Crystal, Symmetry, Case, Method, Remark, Result
Dy4La3Fe16, I-42m, -, PBE, -, cell volume per atom 17 Å³/atom
PdNb2Se6, -, sheet, PBEsol, -, average DOS within approximately ±0.2 eV of the Fermi level 0.214 states/eV per atom
Pd6SiGe2, P3, (0001)-plane biaxial strain: +2.4%, PBE, -, strain perpendicular to the (0001) plane -4.418 %
ordered Ga0.5Al0.5Te, -, "nanosheet, biaxial strain ε_∥ = +0.8%", r²SCAN, doubtful, electron affinity (EA) 3.6 eV
ordered W0.5Mo0.5Al5, P312, "[11-20], [1-100] shear strain component = +2.25%", PBEsol, -, average DOS within approximately ±0.4 eV of the Fermi level 0.192 states/eV per atom; shearing stress (τ) 2.040 GPa
Mo2Ru3, R-3m, -2% biaxial strain in the (10-10) plane, PBE, -, cell length a 2.771 angstrom; lattice parameter c 32.98 angstrom; calculated density 11.47 g/cm3; average nearest-neighbor distance 2.691 angstrom; minimum first-shell distance around Ru 2.691 angstrom; first-shell Ru bond distance (max.) 2.771 angstrom
SnSi2, Imm2, -, r²SCAN, -, calculated density 3.942 g/cm3; average nearest-neighbor distance 2.437 angstrom; cell length a 4.104 angstrom; unit-cell parameter b 12.32 angstrom; lattice parameter c 5.827 angstrom; average of the 4 shortest interatomic distances from the Sn site 2.589 angstrom
YSc2AlN4, Cmme, -, LAK, doubtful: it includes the strain energy of another functional's geometry, energy difference ΔE with respect to the I4/mmm ordered configuration 35.88 meV/atom